Calculated properties

BiMn2O2(PO4) [Pnma] by r2SCAN+U -> net moment 0.00 μB/atom
U2ONS2 [P-4m2] by r2SCAN+rVV10 -> net moment 0.50 μB/atom
chalcopyrite MgSiP2 by hybrid DFT (HSE06) -> net moment 0.00 μB/atom
KMgPO4 [I-4] by hybrid DFT (HSE06) -> net moment 0.00 μB/atom
KBaP5 [Imm2] by r2SCAN+rVV10 -> net moment 0.00 μB/atom
KLiF2 [P4/nmm] by r2SCAN0 -> net moment 0.00 μB/atom
Cr2ReSi6 [I4/mmm] by DFT (r2SCAN) -> net moment 0.00 μB/atom
LiNiPO4 [Cmcm] by r2SCAN+U -> net moment 0.00 μB/atom
ScZrSiP [Pmmn] by DFT (r2SCAN) -> net moment 0.00 μB/atom
Ca2SiSe4 [Fddd] by HSEsol -> net moment 0.00 μB/atom
LaPt [Cmcm] by DFT (r2SCAN) -> net moment 0.00 μB/atom
CaSnGeF6 [Cc] by DFT (PBE) -> net moment 0.00 μB/atom
LiSr2OsO6 [I4/m] by DFT (r2SCAN) -> net moment 0.10 μB/atom
CrB-type YGe by DFT (r2SCAN) -> net moment 0.00 μB/atom
TiNb2Zn [P42/mmc] by DFT (r2SCAN) -> net moment 0.00 μB/atom
RbLiCd3S4 [P3m1] by DFT (r2SCAN) -> net moment 0.00 μB/atom
LiMnMoF6 [P-31c] by DFT (r2SCAN) -> net moment 0.22 μB/atom
CdThF6 [C2/m] by DFT (r2SCAN) -> net moment 0.00 μB/atom
Y2Cr3O12 [R32] by r2SCAN+U -> net moment 0.00 μB/atom
K3Mg2B11P14 [P21] by r2SCAN+rVV10 -> net moment 0.00 μB/atom
NaCdSb [F-43m] by r2SCAN+rVV10 -> net moment 0.00 μB/atom
LiCaCuF6 [R-3] by DFT (r2SCAN) -> net moment 0.00 μB/atom
Mn2PdRhTe2 [P-4m2] by DFT (r2SCAN) -> net moment 1.51 μB/atom
Hf2OF6 [I4/mmm] by DFT (PBE) -> net moment 0.00 μB/atom
Ba2TiSi2O7Te [P4bm] by r2SCAN+U -> net moment 0.00 μB/atom
Ba2Mn3FeAs4 [P42/mcm] by DFT (r2SCAN) -> net moment 0.00 μB/atom
Li2V(PO4)F2 [C2] by DFT (r2SCAN) -> net moment 0.00 μB/atom
ordered Bi2Te1.5Se1.5 [Pmn21] by r2SCAN+rVV10 -> net moment 0.00 μB/atom
MgBe2H6 [F222] by hybrid DFT (HSE06) -> net moment 0.00 μB/atom
Lu4BC5 [P4/mmm] by DFT (r2SCAN) -> net moment 0.00 μB/atom
Li3PtTl [R3m] by DFT (r2SCAN) -> net moment 0.00 μB/atom
AsPS4 [Cc] by DFT (r2SCAN) -> net moment 0.00 μB/atom